Task: estimate the transition-state theory on r2SCAN+rVV10 (no better than guessing on published processes) result for the initial uptake of pentakis(dimethylamido)tantalum after the inhibitor acetylacetone (enol) (100 Pa; a full layer wherever it stays) on bare W(110) versus methylated amorphous SiO2 (a model of SiOCH), with 2.8 Si-CH3 and 1.4 OH per nm² (precursor at 10 Pa) (remark: this method missed its lab check on sticking probabilities; first steps on ideal surfaces, not a film's selectivity; one patch of a glass that a learned potential made; the slab may have a lower form; this approach missed its lab check on selectivity; uptake on W(110) may be too low).
Answer: orders of magnitude by which uptake on W(110) is faster than on SiOCH at 150 °C -60.2, orders of magnitude by which uptake on W(110) is faster than on SiOCH at 250 °C -50.6 and orders of magnitude by which uptake on W(110) is faster than on SiOCH at 350 °C -44.1